Calculated properties

At the DFT-r2SCAN level, Sc3Rh2In4 (No. 174) shows a Bader partial charge averaged over Sc sites of 1.52 e, a Bader partial charge averaged over Rh sites of -1.52 e and a Bader partial charge averaged over In sites of -0.38 e. According to DFT-r2SCAN, Ca2Zn15In2 (No. 166) has a Bader partial charge averaged over Ca sites of 1.35 e, a Bader partial charge averaged over Zn sites of -0.17 e and a Bader partial charge averaged over In sites of -0.11 e. According to r2SCAN+U, CrPO4 (No. 74) has a Bader partial charge averaged over Cr sites of 1.97 e, a Bader partial charge averaged over P sites of 3.88 e and a Bader partial charge averaged over O sites of -1.46 e. At the r2SCAN+rVV10 level, Pd3AuTe8 (No. 12) shows a Bader partial charge averaged over Pd sites of -0.16 e, a Bader partial charge averaged over Au sites of -0.30 e and a Bader partial charge averaged over Te sites of 0.10 e. At the DFT-r2SCAN level, Th4Si3S (I4/mmm) shows a Bader partial charge averaged over Th sites of 1.76 e, a Bader partial charge averaged over Si sites of -1.84 e and a Bader partial charge averaged over S sites of -1.50 e. At the DFT-r2SCAN level, Mg6Ir5Cu (No. 65) shows a Bader partial charge averaged over Mg sites of 1.61 e, a Bader partial charge averaged over Ir sites of -1.80 e and a Bader partial charge averaged over Cu sites of -0.64 e. According to DFT-r2SCAN, YbPtGe2 (No. 71) has a Bader partial charge averaged over Yb sites of 1.48 e, a Bader partial charge averaged over Pt sites of -1.30 e and a Bader partial charge averaged over Ge sites of -0.09 e. At the r2SCAN+rVV10 level, KYGeCl6 (No. 163) shows a Bader partial charge averaged over K sites of 0.88 e, a Bader partial charge averaged over Y sites of 2.18 e, a Bader partial charge averaged over Ge sites of 1.20 e and a Bader partial charge averaged over Cl sites of -0.71 e. According to DFT-r2SCAN, Zn3Ga4Al (No. 166) has a Bader partial charge averaged over Zn sites of 0.03 e, a Bader partial charge averaged over Ga sites of -0.24 e and a Bader partial charge averaged over Al sites of 0.85 e. According to DFT-r2SCAN, Hf2TiO6 (No. 136) has a Bader partial charge averaged over Hf sites of 2.74 e, a Bader partial charge averaged over Ti sites of 2.40 e and a Bader partial charge averaged over O sites of -1.31 e. According to DFT-r2SCAN, CaGeIrO6 (No. 163) has a Bader partial charge averaged over Ca sites of 1.68 e, a Bader partial charge averaged over Ge sites of 2.52 e, a Bader partial charge averaged over Ir sites of 2.28 e and a Bader partial charge averaged over O sites of -1.08 e. According to r2SCAN+U, K4ScNp3O12 (No. 12) has a Bader partial charge averaged over K sites of 0.85 e, a Bader partial charge averaged over Sc sites of 2.15 e, a Bader partial charge averaged over Np sites of 2.79 e and a Bader partial charge averaged over O sites of -1.16 e. At the DFT-r2SCAN level, Mg2CdO3 (P-3m1) shows a Bader partial charge averaged over Mg sites of 1.75 e, a Bader partial charge averaged over Cd sites of 1.22 e and a Bader partial charge averaged over O sites of -1.57 e. At the DFT-r2SCAN level, ZrInGa2 (No. 123) shows a Bader partial charge averaged over Zr sites of 1.28 e, a Bader partial charge averaged over In sites of -0.21 e and a Bader partial charge averaged over Ga sites of -0.53 e. According to r2SCAN+rVV10, TaS3 (No. 11) has a Bader partial charge averaged over Ta sites of 2.08 e and a Bader partial charge averaged over S sites of -0.69 e. According to r2SCAN+U, LiCrP2O7 (No. 4) has a Bader partial charge averaged over Li sites of 0.92 e, a Bader partial charge averaged over Cr sites of 2.01 e, a Bader partial charge averaged over P sites of 3.89 e and a Bader partial charge averaged over O sites of -1.53 e.